Calculations on SbGaAs2 (P-4m2, No. 115) with GGA-PBE yield a N(E) within ~0.2 eV of E_F of 0.470 states/eV per atom and a ⟨v_F⟩ of 4.880 10⁵ m/s.

With MACE-MPA-0 (machine-learned potential), we obtain for PbCdO2 (P21/m, No. 11) (remark: doubtful: it relaxed to a cell whose proportions differ from the given one's by over 8%) an atomic volume of 20.6 Å³ per atom.

Calculations on CoFeSi4 (R-3m, No. 166) (-2.4% uniaxial strain along [1-100]) with PET-OMat-S (machine-learned potential) yield a strain energy per atom of 3.985 meV per atom and a uniaxial stress (+ tensile, − compressive) of -4.115 GPa.

With GGA-PBEsol, we obtain for Sn2ZrHfPb4O12 (Amm2, No. 38) (-0.5% biaxial strain in the (100) plane) a computed band gap E_g of 2.33 eV.

Calculations on Sn2Ge5Si (Fmm2, No. 42) with GGA-PBEsol yield a relative energy vs. I-4 ordering of 20.65 meV per atom.

Calculations on TiTa3Si8 (C222, No. 21) (-2.4% uniaxial strain along [010]) with GGA-PBEsol yield a N(E) within ~0.4 eV of E_F of 0.307 states/eV per atom, a strain energy per atom of 8.480 meV per atom and a uniaxial stress (+ tensile, − compressive) of -8.377 GPa.

Calculations on a 2D sheet of ZrHfSe4 (on the lattice of HfZrS4) with LDA yield a N(E) within ~0.2 eV of E_F of 0.139 states/eV per atom.

With GGA-PBE, we obtain for Nb2Se3 (P21/m, No. 11) a formation energy of -0.88 eV atom⁻¹.

Calculations on Rh3MnB2C2 (P-6m2, No. 187) with MS2 yield an atomic volume of 9.6 Å³ per atom.

With MACE-MPA-0 (machine-learned potential), we obtain for NiPtSi2 (Pmc21, No. 26) (+1% uniaxial strain along [010]) an atomic volume of 13.7 Å³ per atom.

With GGA-PBEsol, we obtain for cubic perovskite lead metastannate (Pm-3m, No. 221) (remark: without LO-TO splitting) a top zone-centre optical mode of 677 cm⁻¹.

With r²SCAN, we obtain for Fe2PBr (R-3m, No. 166) a ⟨v_F⟩ of 1.590 10⁵ m/s and a largest on-site spin moment of 1.088 μ_B.